First-principles data

At the DFT-LDA level, B2 RhIn ((110) in-plane biaxial strain of +0.8%) (remark: without LO-TO splitting) shows a maximum zone-center phonon frequency (no LO-TO splitting) of 189 cm^-1. According to MACE-MPA-0 (machine-learned potential), Ga3AlN4 (R3m) (remark: without LO-TO splitting) has a maximum zone-center phonon frequency (no LO-TO splitting) of 758 cm^-1.